DFT results

DFT-PBEsol gives the $\mathrm{V_{C}}^{0}$ defect (site 1 of 5) in 15R-silicon carbide (40-atom cell, C-rich) an energy of formation of 3.9 eV.
MACE-MPA-0 (machine-learned potential) predicts that the $\mathrm{C_{i}}^{0}$ defect in NaCl-type scandium monosulfide (32-atom cell, S-rich) has an energy of formation of 3.0 eV.
DFT-PBEsol gives a neutral O vacancy (next to 2 Nb) in Ba2NbTiO6 (space group P4/mmm) (30-atom cell, from the pure elements) an energy of formation of 6.5 eV.
DFT-r2SCAN gives the $\mathrm{V_{Ge}}^{0}$ defect (next to 1 C) in Ge$_{3}$C (space group R3m, no. 160) (28-atom cell, Ge-rich) an energy of formation of 0.2 eV.
LAK gives the $\mathrm{Si_{Sn}}^{0}$ defect in GeSi$_{3}$C$_{3}$Sn (space group P3m1, no. 156) (32-atom cell, from the pure elements) (remark: doubtful: it includes the strain energy of another functional's geometry) an energy of formation of -2.2 eV.
DFT-PBEsol gives the $\mathrm{V_{O}}^{0}$ defect (site 4 of 4) in Zr$_{2}$PbBaO$_{6}$ (space group Amm2, no. 38) (30-atom cell, from the pure elements) an energy of formation of 4.9 eV.
DFT-PBEsol gives the $\mathrm{V_{In}}^{0}$ defect in ordered In$_{0.5}$Al$_{0.5}$P (space group P$\bar{4}$m2, no. 115) (32-atom cell, from the pure elements) an energy of formation of 4.3 eV.
SevenNet-0 (machine-learned potential) gives the $\mathrm{Sb_{Pt}}^{0}$ defect in geversite (platinum diantimonide) (24-atom cell, Sb-rich) an energy of formation of 0.4 eV.
DFT-PBEsol gives the $\mathrm{In_{i}}^{0}$ defect in Cu3Au-type InMg$_{3}$ (32-atom cell, In-rich) an energy of formation of 2.2 eV.
DFT-PBEsol gives the $\mathrm{Cd_{Sn}}^{0}$ defect (site 1 of 2) in Sn$_{3}$Cd$_{3}$Cu$_{2}$O$_{8}$ (space group C2, no. 5) (32-atom cell, from the pure elements) an energy of formation of 1.4 eV.
DFT-PBEsol predicts that a neutral W vacancy (site 1 of 2) in WN (space group P63/mmc) (32-atom cell, N-rich) has an energy of formation of -1.0 eV.
RPBE predicts that the $\mathrm{V_{Nb}}^{0}$ defect in ordered HfTa$_{0.5}$Nb$_{0.5}$N$_{2}$ (space group P3m1, no. 156) (32-atom cell, from the pure elements) (remark: doubtful: it includes the strain energy of another functional's geometry) has an energy of formation of 2.0 eV.
DFT (LDA) predicts that the $\mathrm{V_{H}}^{0}$ defect (site 2 of 2) in ordered K$_{0.5}$Na$_{0.5}$HS (space group Pm, no. 6) (36-atom cell, from the pure elements) (remark: doubtful: it includes the strain energy of another functional's geometry) has an energy of formation of 1.8 eV.
PET-OMat-S (machine-learned potential) predicts that a neutral Si-on-Ge antisite in GeSi5 (space group I-4m2) (30-atom cell, Si-rich) has an energy of formation of 0.0 eV.
DFT-PBE predicts that the $\mathrm{V_{Sr}}^{0}$ defect in TiSrLiH$_{6}$ (space group F$\bar{4}$3m, no. 216) (36-atom cell, from the pure elements) (remark: doubtful: it includes the strain energy of another functional's geometry) has an energy of formation of 0.9 eV.
DFT-r2SCAN gives a neutral Ga vacancy (site 1 of 3) in InGa3AlP5 (space group R3m) (40-atom cell, from the pure elements) (remark: doubtful) an energy of formation of 4.5 eV.
TPSS predicts that the $\mathrm{Li_{i}}^{0}$ defect in PbMgSeTe (space group R3m, no. 160) (28-atom cell, from the pure elements) (remark: doubtful: it includes the strain energy of another functional's geometry) has an energy of formation of 0.0 eV.
r2SCAN+D3(BJ) predicts that a neutral Bi vacancy (next to 2 Se and 4 Te) in BiSbSeTe2 (space group P1) (30-atom cell, from the pure elements) (remark: doubtful: it includes the strain energy of another functional's geometry) has an energy of formation of 2.0 eV.
DFT-PBE predicts that a neutral N interstitial in TaNbC2 (space group R-3m) (28-atom cell, from the pure elements) (remark: doubtful: it includes the strain energy of another functional's geometry) has an energy of formation of 4.0 eV.
DFT-PBEsol predicts that the $\mathrm{V_{Se}}^{0}$ defect in ordered SnSe$_{0.5}$Te$_{0.5}$ (space group R$\bar{3}$m, no. 166) (28-atom cell, from the pure elements) (remark: doubtful) has an energy of formation of 2.0 eV.
PET-MAD-S 1.6 (machine-learned potential) gives the $\mathrm{V_{Zr}}^{0}$ defect in Ta$_{2}$ZrC$_{3}$ (space group P$\bar{3}$m1, no. 164) (24-atom cell, from the pure elements) an energy of formation of 6.2 eV.
DFT-PBEsol predicts that the $\mathrm{V_{S}}^{0}$ defect (site 2 of 2) in 3R-molybdenum disulfide (space group R3m, no. 160) (under +1.5% of biaxial strain in the (0001) plane, 36-atom cell, Mo-rich) (remark: doubtful: it includes the strain energy of another functional's geometry) has an energy of formation of 1.7 eV.
DFT-PBE predicts that the $\mathrm{V_{Fe}}^{0}$ defect in B2 TiFe (32-atom cell, Ti-rich) (remark: doubtful: it includes the strain energy of another functional's geometry) has an energy of formation of 0.7 eV.
Experimentally, Te (P3121) has a vacancy formation energy of 0.8 eV (single crystal, approximate, from quenched-in acceptor concentration attributed to vacancies, quenching). PBE+D3(BJ) predicts that the $\mathrm{V_{Te}}^{0}$ defect in trigonal tellurium (space group P3$_{1}$21, no. 152) (27-atom cell, from the pure elements) (remark: doubtful) has an energy of formation of 0.8 eV.